CdLiRbF$_{6}$ (P312) was studied in LDA+U, where its V/N equals 15 Å^3/atom.